{"formula": "c-CeO₂(111) (fluorite, Fm-3m, free-standing slab, 5 cation layers)", "case": "with 5 HF taken up on each face per 51 Å² cell", "xc": "r2SCAN+rVV10", "remark": "not checked against measurements", "mean bond length of F bound to 1 cation (at the surface) [Å]": 2.24, "mean Bader charge of F bound to 1 cation (at the surface) [e]": -0.74, "mean bond length of F bound to 3 cations (at the surface) [Å]": 2.37, "mean Bader charge of F bound to 3 cations (at the surface) [e]": -0.75, "mean bond length of O bound to 3 cations (at the surface) [Å]": 2.24, "mean Bader charge of O bound to 3 cations (at the surface) [e]": -1.11}